Formula  Space group  Case  Functional  Remark  Result  measured
stannite-type Cu2ZnGeS4  -  -  DFT (PBEsol)  -  theoretical min. direct gap 0.385 eV  band gap 2.25 eV (stannite, 300 K, direct)
TiTaMo4  F-43m  -  r2SCAN meta-GGA  -  ΔE_f 0.00 eV per atom  -
La2PdCuO6  R-3  +2% biaxial strain in the (0001) plane  PBEsol+DMFT  -  largest persistent d-electron local moment in the paramagnet 0.818 Bohr magnetons; instantaneous d-shell moment (maximum over sites) 1.120 Bohr magnetons  -
Zr2Nb3CrN6  P3m1  -  MACE-MPA-0 (machine-learned potential)  -  mean atomic volume 11.0 Å^3/atom  -
cinnabar-type HgSe  -  under +2.4% shear between [11-20] and [1-100]  GW (G0W0 from HSE06)  -  theoretical E_g 1.71 eV  unstrained HgSe (F-43m): band gap 0.0 eV (zero-gap material)
NiAgCuAl  Pmmm, #47  -  EAM (force field)  doubtful: it relaxed to a cell whose proportions differ from the given one's by over 8%  incompressibility 119 GPa  -
Ca2Hf2Ni11Pd  I4/mmm, #139  -  DFT-LDA  -  N(E) within ~0.4 eV of E_F 1.141 states/eV per atom; electron spin polarization in an energy window around E_F -17.03 %; highest spin magnetic moment among all atomic sites 0.204 Bohr magnetons  -
Pb4SnS5  R-3m, #166  under +4.5% shear between [11-20] and [1-100]  PET-OMAD-S (machine-learned potential)  -  strain energy 4.713 meV atom⁻¹; shear component of the stress tensor 1.328 GPa  -